Simulation summary

We ran r²SCAN+D3(BJ)+SOC on Mo2WTaSe8 (Imm2, No. 44) and found that its density of states within about 0.4 eV of the Fermi level is 0.239 states/eV per atom.
When Ga substituting for Ir in Nb3Ir (Pm-3n) (25% Ga) is calculated with HSE06, the density of states within about 0.4 eV of the Fermi level is 0.625 states/eV per atom.
When the V_Al⁰ defect (next to 11 Al and 1 In) in Al8In (I4/mmm, No. 139) (27-atom cell) is calculated with HSE06 (remark: doubtful), the density of states within about 0.4 eV of the Fermi level is 0.335 states/eV per atom.
When the Sn_Nb defect in A15 Nb3Si (Pm-3n, No. 223) (1 in 24) is calculated with HSE06, the density of states within about 0.4 eV of the Fermi level is 0.633 states/eV per atom.
We ran PBEsol on TiTa4C5 (R-3m, No. 166) and found that its density of states within about 0.4 eV of the Fermi level is 0.304 states/eV per atom.
When AlZn2Pd3Zr3 (Amm2, No. 38) is calculated with optB86b-vdW, the density of states within about 0.4 eV of the Fermi level is 0.686 states/eV per atom.
We ran OFR2 on the In_Si defect (site 2 of 5) in SnSi5 (Cmc21, No. 36) (1 in 30) and found that its density of states within about 0.4 eV of the Fermi level is 0.100 states/eV per atom.
We ran PBEsol on the V_Ga⁰ defect in GaZn3Ni4 (Pmma, No. 51) (32-atom cell) and found that its density of states within about 0.4 eV of the Fermi level is 0.467 states/eV per atom.
We ran PBEsol on the Bi_As⁰ defect in Sc4AsSb2Bi (P2/m, No. 10) (32-atom cell) and found that its density of states within about 0.4 eV of the Fermi level is 0.227 states/eV per atom.
When a neutral Sb vacancy (next to 3 Sn) in BaGaSnSb3 (P21/m) (24-atom cell) is calculated with MS-B86bl, the density of states within about 0.4 eV of the Fermi level is 0.292 states/eV per atom.
When the Ni_Pd defect (5-fold site) in PtPd3Y2Ge4 (C222, No. 21) (1 in 9) is calculated with r2SCAN, the density of states within about 0.4 eV of the Fermi level is 0.466 states/eV per atom.
We ran r2SCAN on the Al_Mg⁰ defect (next to 12 Mg) in AlCuMg14 (P-6m2, No. 187) (48-atom cell) and found that its density of states within about 0.4 eV of the Fermi level is 0.335 states/eV per atom.
When the N_i⁰ defect in Sn4Ag3MgBa2 (P-4m2, No. 115) (30-atom cell) is calculated with PBEsol, the density of states within about 0.4 eV of the Fermi level is 0.423 states/eV per atom.
We ran r2SCAN on PtAl15Fe16 (Fm-3m, No. 225) and found that its density of states within about 0.4 eV of the Fermi level is 1.141 states/eV per atom, its spin polarisation near the Fermi level is -60.37 % and its largest spin moment on one atom is 2.083 μB.
When a neutral Y vacancy (next to 1 P, 2 Pt and 3 Se) in Y8Pt3PSe4 (R-3m) (32-atom cell) is calculated with PBEsol, the density of states within about 0.4 eV of the Fermi level is 0.574 states/eV per atom.
We ran HISS on Nb6Ta2Ti (C2/m, No. 12) and found that its density of states within about 0.4 eV of the Fermi level is 1.081 states/eV per atom.
We ran SCAN+rVV10 on the Pd_Si defect in Ti3C2Si MAX phase (1 in 8) and found that its density of states within about 0.4 eV of the Fermi level is 0.327 states/eV per atom.
When the Cd_Zn defect in ZnSr2Ba (C2/m, No. 12) (1 in 8) is calculated with r²SCAN+SOC, the density of states within about 0.4 eV of the Fermi level is 0.971 states/eV per atom.
When the Ti_Nb defect in PdNb2Si2 (P4/mbm, No. 127) (1 in 12) is calculated with PBEsol, the density of states within about 0.4 eV of the Fermi level is 0.541 states/eV per atom.
We ran PBEsol on the Si_Ti⁰ defect (next to 8 Si and 4 Ti) in ordered Zr0.5Ti1.5VSi3 (Pm, No. 6) (24-atom cell) and found that its density of states within about 0.4 eV of the Fermi level is 0.657 states/eV per atom.
When the C_N defect in TiHfN (P3m1, No. 156) (1 in 9) is calculated with r2SCAN, the density of states within about 0.4 eV of the Fermi level is 0.699 states/eV per atom.
When a vanadium atom occupying a chromium lattice site in cubic Laves phase Cr2Ti (1 in 16) is calculated with PBEsol, the density of states within about 0.4 eV of the Fermi level is 0.689 states/eV per atom.
When Mn substituting for Mo in Ti2Mo2Rh (I4/mmm) (1 in 10) is calculated with PBEsol, the density of states within about 0.4 eV of the Fermi level is 0.607 states/eV per atom.
We ran PBEsol on S substituting for Te (next to 1 Ge and 2 Sb) in a sheet of GeSbTe3 (4.17% S) and found that its density of states within about 0.4 eV of the Fermi level is 0.465 states/eV per atom.